GaGeIr (#8) by isotropic Eliashberg theory in PBEsol → superconducting transition temperature from isotropic Eliashberg theory 1.4 K
AcOsN3 (Pm-3m) by isotropic Eliashberg theory in PBEsol → superconducting transition temperature from isotropic Eliashberg theory 3.5 K
AlHfPt2 (#194) by isotropic Eliashberg theory in PBEsol → superconducting transition temperature from isotropic Eliashberg theory 0.0 K
CuTe (P-3m1) by isotropic Eliashberg theory in PBEsol → superconducting transition temperature from isotropic Eliashberg theory 0.4 K
CaRhSi2 (#63) by isotropic Eliashberg theory in PBEsol → superconducting transition temperature from isotropic Eliashberg theory 4.5 K
AcAuHg (#187) by isotropic Eliashberg theory in PBEsol → superconducting transition temperature from isotropic Eliashberg theory 0.3 K
Ca2HfTaN4 (R-3m) by isotropic Eliashberg theory in PBEsol → superconducting transition temperature from isotropic Eliashberg theory 9.4 K
CaGa2Al2 (I4/mmm) by isotropic Eliashberg theory in PBEsol → superconducting transition temperature from isotropic Eliashberg theory 0.6 K
B2 AgZn by isotropic Eliashberg theory in r2SCAN → superconducting transition temperature from isotropic Eliashberg theory 0.1 K
LiSn (#199) by isotropic Eliashberg theory in PBEsol → superconducting transition temperature from isotropic Eliashberg theory 3.2 K
BiPb3ScTh3 (#160) by isotropic Eliashberg theory in PBEsol → superconducting transition temperature from isotropic Eliashberg theory 0.0 K
α-tungsten diphosphide by isotropic Eliashberg theory in PBEsol → superconducting transition temperature from isotropic Eliashberg theory 0.0 K
Au4BaNa (#191) by isotropic Eliashberg theory in PBEsol → superconducting transition temperature from isotropic Eliashberg theory 0.0 K
La4PtZn (Pmn21) by isotropic Eliashberg theory in r2SCAN → superconducting transition temperature from isotropic Eliashberg theory 4.8 K
YAg (Pm-3m) by isotropic Eliashberg theory in PBEsol → superconducting transition temperature from isotropic Eliashberg theory 0.0 K [measured: superconducting temperature = 0.33 K (B2 (CsCl type))]
AsRhSr (#198) by isotropic Eliashberg theory in PBEsol → superconducting transition temperature from isotropic Eliashberg theory 0.0 K